Computed values

| Formula | Symmetry | System | Theory | Result |
|---|---|---|---|---|
| BaWO4 | P21/m | (001) surface, 14.6 Å film | HSE | conduction band minimum below the vacuum level 2.86 eV |
| (1 0 0)-oriented silver indium sulfide surface | Pmn2_1 | film thickness 10.3 Å | HSE | VBM depth below vacuum 6.19 eV |